Formula  Case  Theory  C-Si distance in the transition state (breaking bond) [Å]  Magnitude of the transition state's imaginary frequency (rigid slab) [cm-1]  Net Bader charge on the adsorbate in the transition state [e]  Zero-point correction to the forward barrier [eV]
the reaction SiH3CH3* → CH3* + SiH3* on Mo/Si-terminated tetragonal MoSi2(110)  -  rev-vdW-DF2  2.30  170  -0.52  0.02
the reaction SiC(CH3)(NCH3)2* → Me-amd* + Si* on Ni/Si-terminated NiSi(010) (axes b < a < c)  Me-amd: N,N'-dimethylacetamidinate  rev-vdW-DF2  2.22  139  -0.95  -0.04